Computed values

compound	symmetry	theory	result	measured
Bi2TiO5	Cmc2_1	DFT (r2SCAN)	density 7.30 g/cm³; energy above the lowest-energy combination of other phases 13 meV atom⁻¹; cohesive energy Ec 5.00 eV/atom	-
BaPd2As2	P4/mmm	DFT (r2SCAN)	density 7.45 g/cm³; energy above the lowest-energy combination of other phases -13 meV atom⁻¹; cohesive energy Ec 4.05 eV/atom; density of states at the Fermi energy 0.25 per eV per atom	-
SrNb3O6	P-62m	DFT (r2SCAN)	density 5.43 g/cm³; energy above the lowest-energy combination of other phases 11 meV atom⁻¹; cohesive energy Ec 6.68 eV/atom; density of states at the Fermi energy 0.17 per eV per atom	-
AgScO2	P63/mmc	DFT (r2SCAN)	density 5.57 g/cm³; energy above the lowest-energy combination of other phases -32 meV atom⁻¹; cohesive energy Ec 5.64 eV/atom	-
Cr2Ti2CN3	R-3m	DFT (r2SCAN)	density 5.63 g/cm³; cohesive energy Ec 5.95 eV/atom; density of states at the Fermi energy 0.177 per eV per atom	-
LiSrAlSb2	I-4m2	r²SCAN+rVV10	density 4.62 g/cm³; energy above the lowest-energy combination of other phases 51 meV atom⁻¹; cohesive energy Ec 3.33 eV/atom	-
Ga2SnSiS6	P1	r²SCAN+rVV10	density 3.46 g/cm³; cohesive energy Ec 4.00 eV/atom	-
ZrSiTe	P4/nmm	DFT (PBE)	density 5.86 g/cm³; energy above the lowest-energy combination of other phases -37 meV atom⁻¹; cohesive energy Ec 5.21 eV/atom; density of states at the Fermi energy 0.25 per eV per atom	density 6.309 g/cm³ (tetragonal, X-ray density from lattice parameters)
LuPd2Au	P4/mmm	DFT (r2SCAN)	density 14.13 g/cm³; energy above the lowest-energy combination of other phases -8 meV atom⁻¹; cohesive energy Ec 4.90 eV/atom; density of states at the Fermi energy 0.16 per eV per atom	-
Ba3Ta6Si4O26	P-62m	DFT (r2SCAN)	density 6.15 g/cm³; cohesive energy Ec 6.98 eV/atom	-
Cs2VOCl5	I4mm	DFT (r2SCAN)	density 3.20 g/cm³; energy above the lowest-energy combination of other phases -20 meV atom⁻¹; cohesive energy Ec 3.68 eV/atom	-
AuI	I4_1/amd	r²SCAN+rVV10	density 7.88 g/cm³; energy above the lowest-energy combination of other phases 56 meV atom⁻¹; cohesive energy Ec 2.61 eV/atom	AuI (P42/ncm): density 8.25 g/cm³ (293 K, pycnometry), cohesive energy 117.4 kcal/mol (298 K)
NiCu4Al2	R-3m	DFT (PBEsol)	density 7.35 g/cm³; density of states at the Fermi energy 0.34 per eV per atom	-
KTi3Bi3Te	R-3m	DFT (r2SCAN)	density 7.24 g/cm³; energy above the lowest-energy combination of other phases 11 meV atom⁻¹; cohesive energy Ec 3.50 eV/atom; density of states at the Fermi energy 0.39 per eV per atom	-
TiReMn	P-3m1	DFT (r2SCAN)	density 11.81 g/cm³; energy above the lowest-energy combination of other phases 100 meV atom⁻¹; cohesive energy Ec 5.37 eV/atom; density of states at the Fermi energy 0.25 per eV per atom	-
KF3	R-3m	r²SCAN+rVV10	density 2.84 g/cm³; energy above the lowest-energy combination of other phases -78 meV atom⁻¹; cohesive energy Ec 2.50 eV/atom	-